Calculated properties

Ge-site-doped SiGe (F-43m) with 3.7×10²⁰ Tl atoms per cm³ (1.56% of that sublattice) (periodically doped ordered alloy, neutral impurities, r2SCAN cell parameters from before doping, excluding SOC) was studied in LAK on r2SCAN geometries (remark: not checked against measurements), where its valence band maximum relative to the Fermi level equals 0.174 eV and its depth of the Fermi level below the CBM equals 1.162 eV.

Within HSE06 on r2SCAN+rVV10 geometries, polar o-Hf0.5Zr0.5O2 with 6.25% of the cations replaced by Sc and 1.56% of the O sites left vacant as compensation ((001) film, -2% biaxial strain, one Hf15Zr15Sc2O63 SQS, lowest-barrier unconstrained switching path found, 32 f.u.) (remark: not checked against measurements; the path passes a structure below both polar states) is found to have a ferroelectric switching energy barrier of 30.7 meV per formula unit.

The band of the bend of OH bonded to two Al (the highest in wavenumber of 4 such; one mode per cell) at the reacting site before the step O-H* + SiMe3Cl → O-SiMe3* + HCl on hydroxylated α-Al2O3(0001), with 15.3 bridging OH per nm² (1.4 nm² cell) was studied in PBEsol (remark: not checked against measurements), where its IR intensity per cell with the field normal to the surface equals 16 km/mol.

The etch step (*Ge)2(*GeF)GeF → the surface without it + GeF2(g) (GeF2 leaving, with its neighbour's F; once the site has reacted with 1 F2) on clean Ge(100) surface in the p(2×2) buckled-dimer reconstruction (cell area 1.28 nm²) was studied in rev-vdW-DF2//r2SCAN+rVV10 (remark: r2SCAN+rVV10 missed its lab check on barriers; a lower path may exist; a structure isn't fully relaxed; for the first to leave a perfect terrace; it's only for a move to another site; its electronic state is in doubt; the saddle may be that of another motion), where its ΔE‡ equals 1.42 eV and its barrier for the reverse step, starting from an intermediate equals 0.26 eV.

Within LDA, a rutile TiO2 supercell (16 formula units) containing 1 oxygen vacancy and 2 Al substituting for Ti ((110) film with in-plane lattice fixed to SnO2, most favorable arrangement found, P1 symmetry, a ≤ b in the ideal rutile frame) (remark: the same calculation in PBEsol on the r2SCAN+rVV10 structure missed its lab check; the rutile cell can't hold a distortion that may lower it; for one orientation of the dopants) is found to have an electronic contribution to the permittivity along a of 5.79, a b-axis optical permittivity of 5.84 and an optical permittivity ε_∞ along c of 6.72.

Within rev-vdW-DF2, CH3CHCH* + O* -> CH3CHC* + OH* on Co (0001) (remark: this method missed its lab check) is found to have an activation barrier with respect to the separately adsorbed reactants of 0.99 eV.

The reaction [C2F3O2]* + Hf(NMe2)4 → NMe2* + [C2F3O2]Hf(NMe2)3 (Hf(NMe2)4 = tetrakis(dimethylamido)hafnium) at a full inhibitor layer of CF3COOH (bound by CF3COOH + OH* → C2O2F3* + H2O; 3.4 per nm²), less one molecule per cell, on amorphous SiO2 with 4.1 OH per nm² (1.45 nm² cell) was studied in rev-vdW-DF2//r2SCAN+rVV10 (remark: not checked against measurements; one patch of a glass that a learned potential made; the slab has a lower form), where its ΔE_r for forming the adsorbed products from the non-interacting reactants equals -0.96 eV.

initially adsorbate-free monoclinic HfO2(-111) after uptake of 3.1 HF per nm² (cell area 1.31 nm²) was studied in r2SCAN+rVV10 (remark: a rebuilt layer, which a real surface needn't reach), where its Q_Bader (mean, before modification) of surface O that ends up bonded to 1 added H equals -1.28 e, its mean net atomic charge (Bader) after modification, surface O with 1 added H neighbors equals -1.31 e, its initial mean bond distance to back-bonded Hf neighbors, intact bonds, for surface O that takes up 1 added H equals 2.021 Å and its mean bond distance from surface O carrying 1 added H to its back-bonded Hf neighbors, intact bonds, after modification equals 2.149 Å.

Mn on La's site in hexagonal La2O3 in P-3m1 (net spin 4 μB at charge 0 and 5 μB at charge -1) was studied in r²SCAN, where its mass-weighted structural difference ΔQ = (Σ m_i ΔR_i²)^½ between charge states 0 and -1 equals 8.73 amu^½ Å and its maximum displacement of any atom between the q = 0 and q = -1 geometries equals 0.81 Å.

Within r2SCAN ΔSCF, a germanium substitutional on silicon in beta-silicon nitride (charge -2, atom: N with 2 Si at 1.62 Å, 1.8 Å from the defect) (remark: such values missed their lab check) is found to have a N 1s binding energy shift with respect to the corresponding site in the pristine bulk of -3.54 eV, a N 1s binding energy minus its site-averaged value in the defect-free lattice of -3.84 eV, an initial-state term of ΔE_B(N 1s) (defective minus perfect crystal, same site) of -3.39 eV and a final-state relaxation contribution to the N 1s BE shift from the perfect-lattice value at the same site of -0.15 eV.

IrS⁺ formation from gas-phase IrS2 (e⁻ + IrS2 → IrS⁺ + S + 2e⁻) was studied in ωB97M-V//ωB97X-D3(BJ) (remark: not checked against measurements; spin-contaminated), where its thermodynamic energy threshold E_thr at 0 K equals 12.60 eV.

Within rev-vdW-DF2//r2SCAN+rVV10, the reaction SiH2(g) + Cl* → SiH2Cl* (insertion in a surface bond) at a surface Ge atom next to Ge on Cl/Si(001)-(2×1) (surface supercell of 2.36 nm²) (remark: not checked against measurements; a lower path may exist) is found to have an activation energy from the adsorbed state of 0.04 eV and an activation energy for the back reaction of 1.28 eV.

Within r²SCAN, wurtzite AlN with 4.17% Mg and 4.17% Si on the cation sublattice (unstressed, disorder represented by a single Al44Mg2Si2N48 quasirandom cell) is found to have a c-axis longitudinal speed of sound under open-circuit conditions of 11.12 km/s.

Within scalar-relativistic r2SCAN, an isolated pair of neutral Se and Xe atoms (lowest electronic state found, spin-unrestricted) is found to have a ⟨S²⟩ value at R = 2.2 Å of 0.00, a ⟨S²⟩ value at R = 2.4 Å of 0.00, a ⟨S²⟩ value at R = 2.6 Å of 0.00, a ⟨S²⟩ value at R = 2.8 Å of 2.01, a ⟨S²⟩ value at R = 3 Å of 2.01 and a ⟨S²⟩ value at R = 3.25 Å of 2.01.

Bi(NMe2)3 adsorbed on bare Cu(111) (molecularly adsorbed at 0.67 per nm²) was studied in r2SCAN+rVV10 (remark: partly dissociated, with a bond stretched by over 18%; at best metastable, as a reacted form is lower in r2SCAN+rVV10), where its shortest Bi_ads–Cu_surf bond distance equals 2.71 Å, its shortest N_ads–Cu_surf bond distance equals 2.00 Å, its largest Bi-N bond length change, adsorbed minus free molecule equals 0.388 Å and its largest C-N bond length change, adsorbed minus free molecule equals 0.014 Å.

A Zn atom (bonded to 5 O; 3.86 Å from the defect) at an O vacancy holding one H (charge -1; as H on metal; the missing O was bonded to 1 In, 1 Ga and 2 Zn; nearest metals Zn at 2.0 Å, Ga at 2.0 Å, In at 2.1 Å, Zn at 2.3 Å and Zn at 3.4 Å) in amorphous In-Ga-Zn-O (In:Ga:Zn = 1:1:2) was studied in r²SCAN (remark: not checked against measurements; a learned potential made the glass; it may ionize in a larger cell; metals trap two of the electrons, and in HSE06 such forms are almost never as stable as charge +1; without the cell's charged background, about 0.2 eV higher per unit of positive charge; with the core hole its sign may differ), where its initial-state Zn 1s core-level shift (CLS) from the mean Zn binding energy in the defect-free film equals -0.15 eV and its defect-induced initial-state shift in the Zn 1s binding energy of the same atom equals 0.05 eV.

A defect pair of iron at an interstitial site and substitutional zinc in diamond cubic silicon in Fd-3m, cubic (charge -1, spin 3/2, about C3v symmetry, nucleus: Zn with 4 Si at 2.29 to 2.42 Å and 1 Fe at 2.46 Å, part of the defect, 2.46 Å from the atom with the most spin) was studied in PBEsol on HSE06 geometries, where its eQV_zz/h (⁶⁷Zn) equals -22.7 MHz and its Voronoi spin population of the atom equals 0.099 electrons.

A Zn atom (neighbours O at 1.91, 1.93 and 1.99 Å; H at 1.66 Å; nearest metal Zn at 2.74 Å; 1.66 Å from the defect) at an O vacancy holding one H (charge -1; as H on metal; the missing O was bonded to 2 In and 2 Zn; nearest metals Zn at 1.5 Å, Zn at 2.1 Å, In at 2.5 Å, In at 2.5 Å and In at 2.9 Å) in amorphous In-Ga-Zn oxide (In:Ga:Zn = 2:1:1) was studied in LAK ΔSCF on r2SCAN geometries (remark: not checked against measurements; a learned potential made the glass; it may ionize in a larger cell; metals trap two of the electrons, and in HSE06 such forms are almost never as stable as charge +1; includes a lasting rearrangement of the glass; without the cell's charged background, about 0.2 eV higher per unit of positive charge), where its Zn 2p chemical shift in binding energy, referenced to the average of all Zn sites in the defect-free film equals -0.12 eV.

an isolated pair of neutral H and Os atoms (lowest electronic state found, relative to the separate atoms) was studied in scalar-relativistic LDA (remark: not checked against measurements; lacks spin-orbit coupling, which matters here), where its interaction energy at a separation of 1 Å equals 5.315 eV, its interaction energy at a separation of 1.1 Å equals 1.373 eV, its interaction energy at a separation of 1.2 Å equals -1.017 eV and its interaction energy at a separation of 1.3 Å equals -2.411 eV.

Within r²SCAN, LiIr in P-6m2 (remark: not checked against measurements) is found to have a ballistic-limit conductance per cross-sectional area, current crossing the (0001) plane of 0.0720 ×10¹⁵ S/m², a ballistic-limit conductance per cross-sectional area, current crossing the (10-10) plane of 1.16 ×10¹⁵ S/m², a ballistic-limit conductance per cross-sectional area, current crossing the (11-20) plane of 1.22 ×10¹⁵ S/m², a ballistic-limit conductance per cross-sectional area, current crossing the (10-11) plane of 1.02 ×10¹⁵ S/m² and an average Sharvin conductance per unit area over all plane orientations of 0.937 ×10¹⁵ S/m².

the gas-phase dissociation GaMe3(NH3)⁺ → GaMe2(NH3)⁺ + CH3 was studied in ωB97M-V//ωB97X-D3(BJ) (remark: not checked against measurements), where its E_diss at 0 K equals 0.41 eV.

Within PBEsol, N at a Σ = 13 (510)[001] symmetric tilt GB in body-centred cubic Mo (solute concentration at the boundary of 1 atom/0.76 nm²) (remark: only its sign in r2SCAN was checked against measurements) is found to have a Δ(2γ_int) per solute atom in the Rice-Wang model, solute at its most stable site on either fracture surface (negative = embrittling) of -0.93 eV.

Within LDA + Kubo-Greenwood on PBEsol geometries, randomly placed P atoms on W sites in W in Im-3m (3.0 per 100 lattice sites, atoms at rest, averaged over directions) (remark: not checked against measurements; spin-orbit coupling, which is left out, would probably raise it) is found to have a residual resistivity ρ_0 of 28.6 uOhm cm and a residual resistivity per unit defect concentration of 9.5 μΩ cm per % of sites.

Within harmonic transition-state theory on rev-vdW-DF2, the reaction Ni(CH3CH(CH3)NCHCHNC(CH3)CH3)* → Ni* + CH3CH(CH3)NCHCHNC(CH3)CH3* on Ni/Si-terminated NiSi(111) (remark: this method missed its lab check on barriers; the saddle has no imaginary mode on a rigid slab; the barrier may be far too high, as the path may not begin at the reactant's lowest pose) is found to have a log10 of the forward rate constant in s⁻¹ at 200 °C of 5.1, a log10 of the forward rate constant in s⁻¹ at 300 °C of 6.4 and a log10 of the forward rate constant in s⁻¹ at 400 °C of 7.4.

the reaction Ru(cyclo[CCHCHCHCH])* → Ru* + cyclo[CCHCHCHCH]* on Ru/Si-terminated CsCl-type RuSi(110) was studied in RPBE//rev-vdW-DF2 (remark: no saddle, and the path may rise further), where its maximum energy along the proposed reaction path, relative to the adsorbed reactant equals 1.75 eV.

Within transition-state theory on rev-vdW-DF2//r2SCAN+rVV10, the reaction Ru(C6H6)(chd) → C12H13Ru* + H* (by C-H scission; Ru(C6H6)(chd) = (benzene)(1,3-cyclohexadiene)ruthenium) at a full inhibitor layer of acetylacetone (enol) (bound by Hacac → C5H7O2* + ½ H2; 2.5 per nm²) on bare Ru(0001) (1.57 nm² cell, gas at 10 Pa) (remark: not checked against measurements; an unconfirmed saddle; the inhibitors move aside, over an unknown barrier; with estimated vibrations) is found to have an E_a(from adsorbed state, 250 °C) in the Arrhenius rate law of 0.93 eV, a log k (base 10, k in s⁻¹) for the surface reaction from the adsorbed state at 250 °C of 3.9, a log10 k_r (reverse reaction, k_r in s⁻¹) at 250 °C of 11.8 and a log10 γ (γ = reaction probability per collision) at 250 °C of -7.8.

Within r²SCAN, a Zn atom (bonded to 4 O at 1.91 to 2.01 Å) in amorphous InGaZnO4 of low density (5.24 g/cm³) (defect-free, quenched sample 7) (remark: such values missed their lab check; a learned potential made the glass) is found to have a ⁶⁷Zn C_Q of 28.5 MHz and an electric-field-gradient (EFG) asymmetry η of 0.19.

Within ωB97M-V//ωB97X-D3(BJ), the dissociation of gas-phase LaS⁺ into La⁺ and S (remark: not checked against measurements; an atom's spin-orbit lowering may be too small) is found to have an E_diss at 0 K of 5.68 eV.

A Cl atom (in Cl3Hf; bonded to Hf, and to Zr of the surface; accepting an H bond from O) of the adsorbed product of the step O-H* + HfCl4 → O-HfCl3* + HCl on hydroxylated monoclinic ZrO2(-111) surface (4.5 bridging OH/nm²) (adsorbate coverage of 0.75 per nm²) was studied in HSE06 ΔSCF on r2SCAN+rVV10 geometries (remark: not checked against measurements; the product may have lower forms), where its Cl 2p3/2 binding energy shift relative to Cl bonded to Hf in gas-phase HfCl4 equals -2.67 eV.

Within PW6B95-D3(BJ)//ωB97X-D3(BJ), the gas-phase silylation Ta((CH3)3CN)(N(CH3)2)3 + Si2H6 → Ta((CH3)3CN)(N(CH3)2)2(SiH3) + SiH3N(CH3)2 (remark: not checked against measurements) is found to have an enthalpy barrier at 298 K with respect to the free reactants on the singlet potential energy surface of 37.5 kJ/mol.

an interstitial H2 in amorphous InGaZnO_x (In:Ga:Zn = 5:1:6) was studied in HISS (remark: a learned potential made the glass; not checked against measurements), where its standard deviation σ over sites neighbouring voids of the smallest single-jump energy barrier for H2 to form a metal–hydrogen bond and an OH group in the 0 charge state equals 0.25 eV and its standard deviation across sites adjoining voids of the lowest barrier height ΔE‡ for one-step relocation of H2 (net charge 0) equals 0.37 eV.

The reaction MoCl5 → MoCl4* + Cl* at a full inhibitor layer of butylphosphonic acid (bound by BuPO3H2 + OH* → PC4H10O3* + H2O; 3.4 per nm²), less one molecule per cell, on amorphous TiO2 with 4.1 OH/nm² (A = 1.46 nm², P = 10 Pa) was studied in transition-state theory on optB88-vdW//r2SCAN+rVV10 (remark: not checked against measurements; from a constrained structure, not a true saddle; one patch of a glass that a learned potential made; the product can fall back, so it assumes a further step that takes 1 s; the reference layer relaxed to a lower form; with estimated vibrations), where its log10 of the net turnover frequency in s⁻¹ at 250 °C, neglecting competing reactions equals -7.2, its log10 of the net turnover frequency in s⁻¹ at 400 °C, neglecting competing reactions equals -8.8 and its log10 of the net turnover frequency in s⁻¹ at 550 °C, neglecting competing reactions equals -9.7.